DFT results

compound, space group, system, method, remark, ⁹¹Zr nuclear quadrupole coupling constant (NQCC) [MHz], site spin magnetisation (Voronoi-cell integration) [electrons]
monoclinic ZrO2, P21/c, "Ge on Zr's site next to Mg on Zr's site, charge -1, spin 1/2, about C1 symmetry, nucleus: Zr with 7 O at 2.09 to 2.21 Å, 3.12 Å from the atom with the most spin", r2SCAN on HSE06 geometries, this charge is never the stable one, -22.9, -0.005